Calculated properties

| Crystal | Space group | System | measured | Theory | Result |
|---|---|---|---|---|---|
| Y3C4I2 | C2/m | - | - | r²SCAN+D4 | ΔE_f -0.80 eV atom⁻¹ |
| Ge3Si | I-42d | - | - | r2SCAN | ΔE_f 0.01 eV atom⁻¹ |
| Ca2GeSe3 | P-3m1 | - | - | r²SCAN+rVV10 | ΔE_f -1.56 eV atom⁻¹ |
| W3KS3 | P6_3/m | - | - | r²SCAN, from the optical spectrum | free-carrier plasma energy 1.94 eV |
| trinickel nitride (Ni3N) | R-3c | - | Ni3N (P6322): density = 7.916 g/cm³ (X-ray density) | PBEsol | ρ 8.26 g/cm³; E_hull (compound itself excluded from the hull) 13 meV atom⁻¹; electronic density of states at the Fermi level N(E_F) 0.48 per eV per atom |
| SrRhGa2Al4 | P4/mmm | - | - | r2SCAN | ρ_ph(300 K) along the best-conducting direction (r2SCAN) 10.56 micro-ohm cm; resistivity anisotropy ρ_max/ρ_min (r2SCAN) 2.09; electrical resistivity due to phonon scattering at 77 K, calculated with Ziman's formula and the r2SCAN functional 1.63 micro-ohm cm; phonon-limited temperature coefficient of resistivity α (r2SCAN, 300 K) 0.380 % per K; Drude mean free time of electrons at 300 K from the r2SCAN functional 14.4 fs; plasma energy ħω_p (r2SCAN) 5.15 eV |
| GeNb9O9Cl20F | P1 | - | - | r²SCAN+D4 | calculated E_g 0.64 eV |
| 3R-copper indium oxide | - | temperature: 300, grain: 50 | - | r²SCAN+U | largest principal value of the r2SCAN+U BTE lattice thermal conductivity tensor at 300 K 38.67 W/m-K; κ_l,avg (300 K, isotopically pure, BTE, r²SCAN+U) 31.48 W/m-K; four-phonon scattering fraction for heat-carrying modes at 300 K from the Boltzmann transport equation with r2SCAN+U 11.3 %; r2SCAN+U BTE phonon MFP at 50% thermal conductivity accumulation at 300 K 173.0 nm; r2SCAN+U phonon thermal conductivity in the a direction at 300 K from Boltzmann transport theory 26.77 W/m-K; lattice thermal conductivity along the b axis at 300 K (BTE, r2SCAN+U) 26.77 W/m-K |